Calculated properties

[PBE] PbRu3O8 (space group Cmmm), biaxial ε∥ = -0.5%, (001) plane: lattice constant a = 6.523 Å, lattice constant b = 6.635 Å, lattice constant c = 6.423 Å, density = 7.627 g/cm³, mean distance to the nearest neighbour = 1.980 Å, shortest distance from Ru to its first shell of neighbours = 1.930 Å
[PBE+D3(BJ)] SbI3Cl8 (space group P-1), [100] axis strained by +1%, remaining dimensions unchanged (remark: doubtful): mean electron mass = 1.94 m_e